Calculated properties

transition-state theory on rev-vdW-DF2//r²SCAN+rVV10 (no better than guessing on published processes) gives the initial uptake of methoxo(methyl)bis(methylcyclopentadienyl)hafnium with no inhibitor on bare Cu(111) versus bare amorphous HfO2 (precursor at 10 Pa) (remark: this method missed its lab check on sticking probabilities; first steps on ideal surfaces, not a film's selectivity; one patch of a glass that a learned potential made; the limits are for a further step that takes 1 s or no time; this approach missed its lab check on selectivity; uptake on Cu(111) may be too high; uptake on bare HfO2 may be too high) a lower bound of the common logarithm of the ratio of the uptake rate on Cu(111) to that on clean HfO2 at 150 °C of -11.7, a lower bound of the common logarithm of the ratio of the uptake rate on Cu(111) to that on clean HfO2 at 250 °C of -10.9, a lower bound of the common logarithm of the ratio of the uptake rate on Cu(111) to that on clean HfO2 at 350 °C of -10.3, a maximum estimated log10 of the Cu(111) to bare HfO2 uptake-rate ratio at 150 °C of -3.4, a maximum estimated log10 of the Cu(111) to bare HfO2 uptake-rate ratio at 250 °C of -4.2 and a maximum estimated log10 of the Cu(111) to bare HfO2 uptake-rate ratio at 350 °C of -1.9.